When orthorhombic PtPd5Si3 [Amm2] is calculated with PET-OMat-S (machine-learned potential), the G_VRH is 53.53 GPa, the Young's modulus E in the Hill approximation is 145.9 GPa, the Poisson's ratio (Voigt–Reuss–Hill average) is 0.363, the longitudinal wave speed c_L in a polycrystal is 4.916 km/s, the v_t (polycrystal) is 2.279 km/s and the elastic Debye temperature θ_D is 313.2 K.
When orthorhombic Ba2SrTi3O9 [Cmmm] (at 5 GPa) is calculated with GLLB-SC (remark: doubtful), the m_h* (harmonic average over directions) is 1.365 m_0.
We ran PBE on orthorhombic FeMnPdNi [Pmmm] and found that its a is 3.645 Å, its b is 3.787 Å, its c lattice constant is 3.807 Å, its ρ is 8.718 g/cc, its average distance from each atom to its closest neighbor is 2.628 Å and its d_min(Mn–first shell) is 2.628 Å.
When tetragonal CaLiSi [P4/nmm] is calculated with r2SCAN, the density of electronic states g(E) within roughly 0.2 eV on either side of the Fermi level is 0.434 states/eV per atom.
We ran PBEsol on tetragonal Ba3Ru2O7 [I4/mmm] and found that its mean atomic volume is 14.1 Å³/atom.
When tetragonal Ba3ZrSn2O9 [P4/mmm] is calculated with PBEsol, the CBM effective mass is 0.25 m_0.
We ran rSCAN on hexagonal MgSe2 [P6_3/mmc] and found that its mean atomic volume is 24.7 Å³/atom.
When monoclinic Ni2Cu3 [C2/m] (-0.75% biaxial strain in the (100) plane) is calculated with PBEsol, the calculated energy gap is 0.00 eV.
We ran PBE on CsCl-type lead telluride and found that its density of electronic states g(E) within roughly 0.2 eV on either side of the Fermi level is 0.603 states/eV per atom, its ⟨v_F⟩ is 6.019 10⁵ m/s and its relative energy (rocksalt phase = 0) is 229.0 meV/atom.
We ran PBE+D3(BJ) on demicheleite-(Cl) (BiSCl) [Pnma] and found that its CBM effective mass is 0.79 m_0.
We ran PBE on CaMgF4 [P4/mmm] and found that its mean atomic volume is 12.2 Å³/atom.
When triclinic YIn2Ga9N12 [P1] (+3% biaxial strain in the (010) plane) is calculated with MACE-MPA-0 (machine-learned potential), the mean atomic volume is 13.3 Å³/atom.